Simulation summary

tetragonal Pb₂Th (#129)
functional: r²SCAN
volume: 31.2 Å3/atom